Within r2SCAN+rVV10, RhIrTe4 (P2/m) is found to have a real permittivity ε′ at 633 nm of 2.9 and a dielectric loss factor ε″ at 633 nm wavelength of 18. Ag8Zn3Al2 (C2/m) was studied in DFT-r2SCAN, where its real permittivity ε′ at 633 nm equals -14 and its dielectric loss factor ε″ at 633 nm wavelength equals 15. Within DFT-r2SCAN, Sr2Al3Si4 (Cmce) is found to have a real permittivity ε′ at 633 nm of 1.1 and a dielectric loss factor ε″ at 633 nm wavelength of 32. the barium rhodium germanide BaRh<sub>2</sub>Ge<sub>2</sub> (Fddd, #70) was studied in DFT-r2SCAN, where its real permittivity ε′ at 633 nm equals 1.3 and its dielectric loss factor ε″ at 633 nm wavelength equals 12. Within DFT-r2SCAN, Ba<sub>3</sub>Zn<sub>3</sub>Al intermetallic (Cmcm, #63) is found to have a real permittivity ε′ at 633 nm of -7.5 and a dielectric loss factor ε″ at 633 nm wavelength of 15. Within DFT-r2SCAN, Ba<sub>2</sub>Mg<sub>4</sub>InSn<sub>3</sub> intermetallic (P-4m2, #115) is found to have a real permittivity ε′ at 633 nm of 10 and a dielectric loss factor ε″ at 633 nm wavelength of 14. ordered VW<sub>2.5</sub>Mo<sub>2.5</sub> (C2/m, #12) was studied in DFT-r2SCAN, where its real permittivity ε′ at 633 nm equals -0.21 and its dielectric loss factor ε″ at 633 nm wavelength equals 27. Within DFT-r2SCAN, BaPd5Sn3 (Cmcm) is found to have a real permittivity ε′ at 633 nm of -6.1 and a dielectric loss factor ε″ at 633 nm wavelength of 15. Within DFT-r2SCAN, W<sub>3</sub>MoAl intermetallic (C2/m, #12) is found to have a real permittivity ε′ at 633 nm of 16 and a dielectric loss factor ε″ at 633 nm wavelength of 33. the lanthanum nickel phosphide LaNi<sub>2</sub>P<sub>2</sub> (P4/nmm, #129) was studied in DFT-r2SCAN, where its real permittivity ε′ at 633 nm equals 1.6 and its dielectric loss factor ε″ at 633 nm wavelength equals 16. Within r2SCAN+rVV10, La<sub>3</sub>SbSe<sub>2</sub> (P-3m1, #164) is found to have a real permittivity ε′ at 633 nm of 3.6 and a dielectric loss factor ε″ at 633 nm wavelength of 5.3. YPt<sub>2</sub>ZnGa<sub>2</sub> intermetallic (P-3m1, #164) was studied in DFT-r2SCAN, where its real permittivity ε′ at 633 nm equals -7.7 and its dielectric loss factor ε″ at 633 nm wavelength equals 9.5. Within DFT-r2SCAN, Au<sub>2</sub>PdSn intermetallic (F-43m, #216) is found to have a real permittivity ε′ at 633 nm of -1.1 and a dielectric loss factor ε″ at 633 nm wavelength of 14. the copper zinc antimonide CuZnSb<sub>2</sub> (P-3m1, #164) was studied in DFT-r2SCAN, where its real permittivity ε′ at 633 nm equals -15 and its dielectric loss factor ε″ at 633 nm wavelength equals 15. Mg<sub>5</sub>Ag<sub>3</sub>In intermetallic (P6<sub>3</sub>/mcm, #193) was studied in DFT-r2SCAN, where its real permittivity ε′ at 633 nm equals -27 and its dielectric loss factor ε″ at 633 nm wavelength equals 17. Within DFT-r2SCAN, GdNi2Ga3 (P6/mmm) is found to have a real permittivity ε′ at 633 nm of -1.1 and a dielectric loss factor ε″ at 633 nm wavelength of 17.